First-principles data

Crystal & Case & Method & Remark & Sn 3d5/2 CLS relative to Sn with 4 N neighbors in gaseous Sn(N(CH3)2)4 [eV] & Initial-state part of the Sn 3d5/2 shift (relative to Sn bonded to 4 N in gaseous Sn(NMe2)4) [eV] & Final-state (screening) part of the Sn 3d5/2 shift (relative to Sn bonded to 4 N in gaseous Sn(NMe2)4) [eV] \\
\hline
β-Si3N4(0001) with 6.0 NH2 and 6.0 NH per nm² & Sn atom (in a molecule with no bond to the surface; bonded to 4 N) of intact adsorbed Sn(NMe2)4, coverage 0.67 per nm² & r²SCAN ΔSCF on r²SCAN+rVV10 geometries & not checked against measurements & -0.39 & 0.35 & -0.74 \\